| crystal | symmetry | case | functional | total spin population on the Ga atoms [electrons] | total spin population on the In atoms [electrons] | total spin population on the O atoms [electrons] | total spin population on the Rh atoms [electrons] | total spin population on the Zn atoms [electrons] |
|---|---|---|---|---|---|---|---|---|
| InGaZnO4 (IGZO) | P2/m, #10 | Rh on the Ga site (Rh(Ga)), Ga/Zn row ordering, q = +1, S = 1/2, near-Cs symmetry | PBEsol on HSE06 geometries | 0.03 | 0.00 | 0.38 | 0.57 | 0.02 |